First-principles data

[vdW-DF3-opt2] triclinic ordered CdSi0.5Ge0.5PAs [P1]: theoretical band-gap energy = 0.65 eV
[r²SCAN+rVV10] cubic Co4B6O13 [I-43m], S-on-O substitution (S_{O}) (4-fold site), 1 in 26 (remark: not the ground state): total spin moment per cell = 24 μ_B, largest local spin magnetic moment μ_spin = 2.581 μ_B